With DFT (PBEsol), we obtain for Sr₂Rh₄ZnSn₃ [P4̄m2] a density of states within about 0.4 eV of the Fermi level of 0.467 states/eV per atom.
Calculations on Nb substituting for Al (next to 8 Al and 4 Ti) in TiAl2 [I41/amd] (1 in 16) with BEEF-vdW yield a density of states within about 0.4 eV of the Fermi level of 0.530 states/eV per atom.
With TM, we obtain for Sc₃Ni₂Ga [P4/mmm] a density of states within about 0.4 eV of the Fermi level of 0.661 states/eV per atom.
Calculations on Sn4Cd2Te5S [Cmmm] with optB86b-vdW yield a density of states within about 0.4 eV of the Fermi level of 0.204 states/eV per atom.